Calculated properties

formula  system  theory  remark  result
elementary step Al(CH₃CH(CH₂)CH₃)F* → CH₃CH(CH₂)CH₃* + AlF* on NiAl(100) (Al termination)  -  rev-vdW-DF2  this method puts whole depositions too far uphill  surface reaction energy ΔE, each adsorbate in its own cell -0.39 eV
Si(100)-(2×1), with one NH2 and one H on each dimer, and every NH2 on the same side of the row  band of the skeletal bend at N bonded to two C and Hf (mixed with the skeletal bend at Hf bonded to five N; 3 modes per cell) at the reacting site after the step N-H* + Hf(NEtMe)4 → N-Hf(NEtMe)3* + HNEtMe, 1.2 nm² cell  r2SCAN+rVV10  the product may have lower forms  harmonic vibrational frequency (intensity-weighted average) 427 cm^-1; harmonic wavenumber after deuteration (H → D) 382 cm^-1